Within r2SCAN, GaSb (gallium antimonide) (No. 216) (under (001)[100] shear, all other stress components relaxed) is found to have a shortest interatomic distance d(Ga–Sb) at the highest stress for pairs that were neighbours before straining of 2.62 Å and a longest Ga-Sb distance at maximum stress among pairs that are neighbours in the undeformed lattice of 2.77 Å.